Crystal, Space group, Theory, Computed E_gap [eV]
Cu2SBr2, Pmmm, HSEsol, 0.00